Computed values

| formula | symmetry | functional | result |
|---|---|---|---|
| monoclinic Ag4Pt7 | #12 | DFT-r2SCAN | ⟨q_Bader⟩(Pt) -0.12 e; ⟨q_Bader⟩(Ag) 0.21 e |
| hexagonal In3Pd2PtSc3 | #189 | DFT-r2SCAN | ⟨q_Bader⟩(Sc) 1.59 e; ⟨q_Bader⟩(Pd) -1.53 e; ⟨q_Bader⟩(Pt) -1.56 e; ⟨q_Bader⟩(In) -0.05 e |
| La4Sc | R-3m | DFT-r2SCAN | ⟨q_Bader⟩(La) 0.01 e; ⟨q_Bader⟩(Sc) -0.05 e |
| orthorhombic Pd5SnY6 | #65 | DFT-r2SCAN | ⟨q_Bader⟩(Y) 1.64 e; ⟨q_Bader⟩(Pd) -1.67 e; ⟨q_Bader⟩(Sn) -1.47 e |
| monoclinic Ta2Te6W | #12 | r²SCAN+rVV10 | ⟨q_Bader⟩(Ta) 1.31 e; ⟨q_Bader⟩(W) 0.51 e; ⟨q_Bader⟩(Te) -0.52 e |
| BaMg2Au | Cmcm | DFT-r2SCAN | ⟨q_Bader⟩(Ba) 1.09 e; ⟨q_Bader⟩(Mg) 0.95 e; ⟨q_Bader⟩(Au) -2.99 e |
| K2PbS2 | P21/c | r²SCAN+rVV10 | ⟨q_Bader⟩(K) 0.80 e; ⟨q_Bader⟩(Pb) 0.81 e; ⟨q_Bader⟩(S) -1.20 e |
| CoAl4 | Cmmm | DFT-r2SCAN | ⟨q_Bader⟩(Co) -4.10 e; ⟨q_Bader⟩(Al) 1.02 e |
| monoclinic CdCu2Se3SiTe | #8 | DFT-r2SCAN | ⟨q_Bader⟩(Cu) 0.37 e; ⟨q_Bader⟩(Cd) 0.76 e; ⟨q_Bader⟩(Si) 1.74 e; ⟨q_Bader⟩(Te) -0.47 e; ⟨q_Bader⟩(Se) -0.92 e |
| C14H12O8SZn | P2/c | r²SCAN+rVV10 | ⟨q_Bader⟩(Zn) 1.41 e; ⟨q_Bader⟩(H) 0.29 e; ⟨q_Bader⟩(C) 0.20 e; ⟨q_Bader⟩(O) -1.29 e; ⟨q_Bader⟩(S) 2.66 e |
| orthorhombic CoNi2Ta | #59 | DFT-r2SCAN | ⟨q_Bader⟩(Ta) 1.32 e; ⟨q_Bader⟩(Co) -0.30 e; ⟨q_Bader⟩(Ni) -0.51 e |
| monoclinic C12H20CoN6O8S2 | #12 | r²SCAN+rVV10 | ⟨q_Bader⟩(Co) 1.47 e; ⟨q_Bader⟩(C) 0.40 e; ⟨q_Bader⟩(O) -0.95 e; ⟨q_Bader⟩(N) -0.94 e; ⟨q_Bader⟩(H) 0.33 e; ⟨q_Bader⟩(S) 0.15 e |
| tetragonal Fe3O12RuSr4 | #123 | r²SCAN+U | ⟨q_Bader⟩(Sr) 1.64 e; ⟨q_Bader⟩(Fe) 1.96 e; ⟨q_Bader⟩(Ru) 2.15 e; ⟨q_Bader⟩(O) -1.21 e |
| monoclinic Al2I8Mg | #12 | r²SCAN+rVV10 | ⟨q_Bader⟩(Mg) 1.68 e; ⟨q_Bader⟩(Al) 2.19 e; ⟨q_Bader⟩(I) -0.76 e |
| tetragonal B2FeTi2 | #127 | DFT-r2SCAN | ⟨q_Bader⟩(Ti) 1.49 e; ⟨q_Bader⟩(Fe) -0.38 e; ⟨q_Bader⟩(B) -1.30 e |
| monoclinic SbSnTe3 | #11 | r²SCAN+rVV10 | ⟨q_Bader⟩(Sn) 0.73 e; ⟨q_Bader⟩(Sb) 0.58 e; ⟨q_Bader⟩(Te) -0.44 e |